wurtzite aluminum nitride, complex of interstitial N and an Y-for-Al substitution, Q = +1, S = 1, ~C1 / r2SCAN on HSE06 geometries / total spin-up minus spin-down population of the Al atoms: 0.12 electrons / total spin-up minus spin-down population of the N atoms: 1.83 electrons / total spin-up minus spin-down population of the Y atoms: 0.05 electrons
gas-phase dissociative electron attachment e⁻ + VCl3(OSiMe3) → VCl2(OSiMe3)⁻ + Cl / B2GP-PLYP-D3(BJ)//ωB97X-D3(BJ) (remark: not checked against measurements) / thermochemical threshold Eth(0 K): 1.25 eV
HfO2 (polar orthorhombic, No. 29) doped with Sc on 3.12% of cation sites and H on 1.56% of anion sites, unstressed, one Hf31ScO63H SQS, +P to −P along the lowest unconstrained path located, 32 f.u. switched / r2SCAN+rVV10 / volume per cation site at the transition state: 32.82 Å³ / calculated band gap (at the transition state): 4.84 eV
near-interface Si vacancy in Al2O3/Si(001), 0.4 Å into the Si from interface 2, the lower (001) face of Si against Al2O3, at a site bonded to 2 O + 2 Si / DFT-HSE06 (remark: one site in one model; one charge is only metastable; includes a wider rearrangement of the stack; the carrier is trapped on other atoms nearby; its rebonding leaves an atom further out short of a bond; not converged with the cell's size; this method missed its lab check) / +2/+1 trap level above the silicon valence band edge: -0.37 eV / CTL (+2/+1) depth below the Si CBM: 1.50 eV / (+2/+1) charge transition level above the a-Al2O3 VBM: 3.06 eV / thermodynamic transition level (+2/+1), energy below the conduction band minimum of amorphous Al2O3: 2.38 eV / +1/0 trap level above the silicon valence band edge: -0.25 eV / CTL (+1/0) depth below the Si CBM: 1.38 eV
polar orthorhombic (Pca21) ZrO2 with Sc on 12.5% of the cation sites and W on 6.25% of the cation sites, fully relaxed, single Zr26Sc4W2O64 SQS / r2SCAN+rVV10 / Bader charge of Sc (average): 2.14 e / Bader charge of Zr (average): 2.69 e / Bader charge of W (average): 3.12 e / Bader charge of O (average): -1.32 e
TiC (titanium carbide) in Fm-3m, cubic, cleavage on the (211) plane, C- and Ti-terminated fracture surfaces, with the atoms of one atomic plane partitioned between them / DFT-r2SCAN (remark: not checked against measurements; r2SCAN probably overstates the clean faces' magnetism; this cut was chosen for its relaxed work, and a flat one may break fewer bonds) / rigid W_sep (both faces together, unrelaxed): 10.28 J/m² / maximum traction under rigid separation: 64.0 GPa / critical opening δc at peak cohesive stress: 0.67 Å / unrelaxed cleavage energy per broken bond: 1.84 eV
In-Ga-O in the amorphous phase (In:Ga at. ratio 2:1), Ga atom (neighbours O at 1.80, 1.86, 1.88 and 1.89 Å; nearest metal In at 2.98 Å; 2.52 Å from the defect) at an O vacancy (charge +2; the missing O was bonded to 3 Ga; nearest metals Ga at 2.2 Å, Ga at 2.5 Å, Ga at 2.6 Å, Ga at 2.8 Å and Ga at 3.1 Å) / HSE06 on r2SCAN geometries (remark: such values missed their lab check; a learned potential made the glass; the structure isn't a minimum in HSE06) / nuclear quadrupole coupling constant C_Q of ⁷¹Ga: 23.6 MHz / EFG tensor asymmetry: 0.66
alpha-AlF3(11-20), reaction AlBr* + 2 F* → Al vacancy + AlF2Br(g) at a top Al atom (originally bonded to 5 F), lateral cell area of 1.39 nm² / r2SCAN+rVV10 (remark: not checked against measurements) / ΔE_des of the etch product: 4.22 eV
the reaction HI* → H* + I* on Mo(110) precovered with 2.3 acac per nm², 1.75 nm² cell, acac: acetylacetonate / harmonic transition-state theory on optB88-vdW//rev-vdW-DF2 (remark: the same calculation in rev-vdW-DF2 missed its lab check on clean surfaces' barriers; the layer has a lower arrangement that the search missed; any barrier to entering the layer is left out; the saddle is mainly another motion than the bond's breaking) / log10(reaction probability per collision from the gas) at 300 °C, site blocking by the layer ignored: -2.8
short-circuited Ru(0001)/wurtzite AlN(0001)/Ru(0001) capacitor, 8 cation planes thick, hcp Ru strained to fit the film, abrupt single-domain model, with 1/3 H added for each outermost cation at its top interface, polarized toward the top interface, planes counted from the interface that the polarization points away from / r2SCAN+rVV10 (remark: not checked against measurements) / cation ⟨q_Bader⟩ in cation layer 1: 2.39 e / cation ⟨q_Bader⟩ in cation layer 2: 2.40 e / cation ⟨q_Bader⟩ in cation layer 3: 2.40 e / cation ⟨q_Bader⟩ in cation layer 4: 2.40 e / cation ⟨q_Bader⟩ in cation layer 5: 2.40 e / cation ⟨q_Bader⟩ in cation layer 6: 2.40 e
the gas-phase dissociation MgH(NiPr2)⁺ → Mg(NiPr2) + H⁺ / ωB97M-V//ωB97X-D3(BJ) (remark: not checked against measurements) / reaction energy for dissociation at 0 K: 9.60 eV
rearranged form of amorphous SiO2 with OH, then modified (OH replaced by Cl: 0.7 per nm²), recoil ejection of Cl from the surface, kick along the outward normal to the Cl atom, which has 1 Cl-Si bond to the surface and lies 0.81 Å below the highest atom, 1.45 nm² cell at 0 K, one trajectory after a recoil of 6.207 eV / r2SCAN molecular dynamics (remark: a learned potential made the glass) / Cl kinetic energy perpendicular to the surface at 10.3 fs: 4.98 eV / Cl kinetic energy perpendicular to the surface at 19.3 fs: 3.60 eV / Cl kinetic energy perpendicular to the surface at 32.8 fs: 2.09 eV / Cl kinetic energy perpendicular to the surface at 49.3 fs: 1.13 eV / Cl kinetic energy perpendicular to the surface at 73.3 fs: 0.62 eV / Cl kinetic energy perpendicular to the surface at 104.8 fs: 0.38 eV